DFT results

## Ca₄MgTe₅ (R3̄m)
r²SCAN+rVV10 results
K/G: 1.59
speed of sound (longitudinal): 4.23 km s⁻¹
speed of sound (transverse waves): 2.47 km s⁻¹
average sound velocity: 2.74 km s⁻¹
Debye temperature: 261 K
amorphous limit of the lattice thermal conductivity: 0.52 W/m·K

## Ca₄Ni₄Ga (C2/m)
r²SCAN results
remark: metallic, and in good metals electrons carry most of the heat
K/G: 2.00
speed of sound (longitudinal): 4.75 km s⁻¹
speed of sound (transverse waves): 2.60 km s⁻¹
average sound velocity: 2.90 km s⁻¹
Debye temperature: 317 K
amorphous limit of the lattice thermal conductivity: 0.75 W/m·K

## Hf₅RuZn₄ (P4/mmm)
r²SCAN results
remark: metallic, and in good metals electrons carry most of the heat
K/G: 2.25
speed of sound (longitudinal): 4.31 km s⁻¹
speed of sound (transverse waves): 2.28 km s⁻¹
average sound velocity: 2.55 km s⁻¹
Debye temperature: 292 K
amorphous limit of the lattice thermal conductivity: 0.73 W/m·K

## NdScGe (I4/mmm)
r²SCAN results
remark: metallic, and in good metals electrons carry most of the heat
K/G: 1.48
speed of sound (longitudinal): 4.81 km s⁻¹
speed of sound (transverse waves): 2.87 km s⁻¹
average sound velocity: 3.18 km s⁻¹
Debye temperature: 324 K
amorphous limit of the lattice thermal conductivity: 0.69 W/m·K